First-principles data

Within r²SCAN+rVV10 and HSE06, MnK6Te4 in P63mc is found to have a frequency of the strongest IR mode of 114 cm-1, an integrated IR intensity (strongest peak) of 200 km/mol, a total infrared absorption intensity of 977 km/mol and a largest ω_LO among the polar modes of 189 cm-1. Gd3InO6 in R-3 (at 300 K) was studied in r2SCAN, where its upper cut-off frequency enclosing 50% of the integrated spectral thermal conductivity κ(ω) for 100 nm grains equals 69 cm-1 and its upper cut-off frequency enclosing 90% of the integrated spectral thermal conductivity κ(ω) for 100 nm grains equals 153 cm-1. Within r²SCAN+rVV10, SrCa2Se3 in P-3m1 (at 300 K) is found to have a lattice thermal conductivity of 9.2 W/(m·K), an isotopically pure lattice thermal conductivity of 9.8 W/(m·K), a lattice thermal conductivity at a grain size of 100 nm of 6.2 W/(m·K), a lattice component of thermal diffusivity of 6.3 mm²/s, a C_V per unit volume of 1.46 MJ/(m³ K) and a C_v-weighted anharmonic phonon linewidth as % of frequency of 0.78. bismuth telluride in R3m was studied in HSE06+SOC, where its intrinsic carrier concentration n_i at T = 300 K equals 1.7e+17 cm^-3, its intrinsic carrier concentration n_i at T = 600 K equals 5.4e+18 cm^-3 and its intrinsic carrier concentration n_i at T = 900 K equals 2.2e+19 cm^-3.